Calculated properties

TaNb3C2P2 in P3m1, no. 156 by DFT-LDA (remark: doubtful: it includes the strain energy of another functional's geometry) → enthalpy of formation -0.9 eV atom⁻¹
MgTi2Zr in P4mm, no. 99 by WC → enthalpy of formation 0.0 eV atom⁻¹
Nb3TiCN2 in Imm2, no. 44 by r2SCAN+SOC → enthalpy of formation -1.1 eV atom⁻¹
CaCdOSe in P63mc, no. 186 by MACE-MPA-0 (machine-learned potential) → enthalpy of formation -1.7 eV atom⁻¹
Ti2GeC in R3m, no. 160 by DFT-LDA → enthalpy of formation -0.9 eV atom⁻¹
Ga2IClBr4 in P1, no. 1 by PET-OMat-S+D3(BJ) (machine-learned potential) → enthalpy of formation -1.0 eV atom⁻¹
ScTlGeI6 in P312, no. 149 by DFT (PBEsol) → enthalpy of formation -1.0 eV atom⁻¹
Hf3ZrN2 in Amm2, no. 38 by DFT (PBEsol) → enthalpy of formation -1.4 eV atom⁻¹